Crystal & Space group & Method & Electron effective mass along a direction 11° from [100] [m₀] & me*[010] [m₀] & Electron effective mass along a direction 11° from the reciprocal axis c* [m₀] \\
\hline
AgCdBr3 & P21/m & r²SCAN+rVV10 & 0.25 & 0.26 & 0.27 \\